Computed values

We ran HSE06-D3(BJ)//r2SCAN+rVV10 on the reaction SiCl3* + H* → SiCl2* + HCl(g) (elimination from an adsorbed fragment; the group's Cl leaves with the other site's H) at two neighbouring atoms of a step's edge (Si-SiCl3 and Si-H) on otherwise H-terminated Si(001)-(2×1) with nonrebonded SB steps (periodic surface cell, 4.73 nm²) (remark: not checked against measurements; a lower path may exist; the path's product lies well above the lowest) and found that its barrier for the back reaction of the adsorbed products is 0.63 eV.